DFT results

Calculations on oxygen on the fluorine site in tetragonal lanthanum oxyfluoride in P4/nmm with r²SCAN with HSE06 band edges (remark: further charges may be stable) yield a number of unpaired electrons per defect of charge 0 of 1 and a number of unpaired electrons per defect of charge -1 of 0.00.
With r²SCAN+rVV10, we obtain for Pd$_2$AuF$_6$ in C2/m a magnitude of m$_s$(Au) with SOC of 0.50 μ_B.
Calculations on CsDyS$_4$ in P4/nbm with r²SCAN+rVV10 with HSE06 band edges yield a p-type limit of E$_F$ − E$_V$ of -1.32 eV and an E$_C$ − E$_F$ at the n-type dopability limit of 1.35 eV.
Calculations on the aluminum–vacancy complex (Al$_{\mathrm{Si}}$–Vac$_{\mathrm{C}}$) in 4H-silicon carbide with r²SCAN yield a lowest obtained energy ΔE$_{min}$ at 3.61 Å defect spacing and charge -1, measured from the closest-pair configuration of 0.56 eV.
With r²SCAN with HSE06 band edges, we obtain for nitrogen on the oxygen site in MgZn$_7$O$_8$ in P3m1 (1b position, fractional coordinates 1/3, 2/3, 0.88) (remark: further charges may be stable) an acceptor ionization energy (0/1-) of 1.72 eV and a trap depth E$_c$ − E$_t$ (0/1-) of 1.10 eV.
Calculations on sulfur vacancy migration in Ba$_4$SnS$_5$ in I4 (ion charge: -2, path: the easiest) with HSE06 on a learned potential's paths yield a diffusion barrier of 1.01 eV.
With r²SCAN+rVV10 with HSE06 band edges, we obtain for interstitial indium in Ca$_3$In$_2$As$_4$ in Pnnm (in the growth limit that most favours this defect) a formation energy in the +3 charge state with the Fermi level at the valence band maximum of 1.46 eV, a formation energy in the +2 charge state with the Fermi level at the valence band maximum of 1.67 eV, a formation energy in the +1 charge state with the Fermi level at the valence band maximum of 1.97 eV and a formation energy in the 0 charge state with the Fermi level at the valence band maximum of 2.84 eV.
Calculations on CrTa$_2$Se$_6$(40-1) surface in C2/m (Se-terminated, with Ta beneath) with r²SCAN+rVV10 yield a surface energy γ of 0.3 J/m².
Calculations on orthorhombic copper germanide(001) surface (CuGe-terminated, with 2 Cu beneath) with r²SCAN yield a work function Φ of 4.6 eV. Experimentally, Cu3Ge (ε1 (orthorhombic), Pmmn) has a work function of 4.47 eV (film, epitaxial on c-plane sapphire, twinned, average over surface, KPFM).
With r²SCAN+rVV10 with HSE06 band edges, we obtain for Ta on Cd's site in wurtzite CdSe in P63mc (remark: further charges may be stable) a trap level E$_t$ − E$_v$ (3+/2+) of 0.64 eV, a trap depth E$_c$ − E$_t$ (3+/2+) of 0.94 eV, a trap level E$_t$ − E$_v$ (2+/1+) of 1.04 eV and a trap depth E$_c$ − E$_t$ (2+/1+) of 0.55 eV.
Calculations on N on Se's site in Nb2Se9 in P-1 (site 2i at 0.08 0.84 0.17) with HSE yield a trap level E$_t$ − E$_v$ (1+/0) of 0.41 eV, a donor ionization energy (1+/0) of 1.07 eV, an acceptor ionization energy (0/1-) of 1.12 eV and a trap depth E$_c$ − E$_t$ (0/1-) of 0.36 eV.
Calculations on nitrogen on the oxygen site in ζ-niobium pentoxide (8f lattice site located at 0.11, 0.45, 0.97) with r²SCAN with HSE06 band edges yield a zero-phonon line for electron capture in charge state 0 of 2.26 eV, a lattice relaxation energy for electron capture by the 0 charge state of 0.89 eV, a mean phonon energy E$_{ph}$ for capture of an electron by the 0 charge state of 66 meV, a lower bound on the electron–phonon coupling strength (Huang–Rhys S) for electron capture at defect charge 0 of 13.6, a classical barrier height E$_b$ for radiationless electron capture at defect charge 0 of 0.53 eV and a photoluminescence peak energy for radiative recombination of a conduction-band electron with the defect in charge state 0 of 1.37 eV.